Simulation summary

Crystal & Symmetry & Theory & Birefringence n$_{∥}$ − n$_{⊥}$ relative to the optic axis \\
\hline
Cu$_{4}$I$_{3}$Cl & No. 215 & DFT-PBEsol & 0.000 \\
Cu$_{4}$I$_{3}$Br & No. 215 & DFT-PBEsol & 0.000 \\
Li$_{4}$Zn$_{3}$CdP$_{4}$ & No. 215 & DFT-PBE & 0.000 \\
Cu$_{4}$Br$_{3}$Cl & No. 215 & DFT (r2SCAN) & 0.000 \\
Cs2AgInCl6 double perovskite & Fm-3m & DFT-PBEsol & 0.000 \\
Cs$_{2}$PbGeCl$_{6}$ & No. 225 & DFT-PBEsol & 0.000 \\
Al$_{3}$BAs$_{4}$ & No. 215 & DFT-PBE & 0.000 \\
LiGaC & No. 216 & DFT-PBEsol & 0.000 \\
spinel ZnIn$_{2}$O$_{4}$ & - & DFT-PBEsol & 0.000 \\
Li$_{4}$ZnCd$_{3}$P$_{4}$ & No. 215 & DFT-PBE & 0.000 \\
Li$_{4}$Zn$_{4}$As$_{3}$P & No. 215 & DFT-PBE & 0.000 \\
Li$_{4}$Mg$_{4}$As$_{3}$P & No. 215 & DFT-PBEsol & 0.000 \\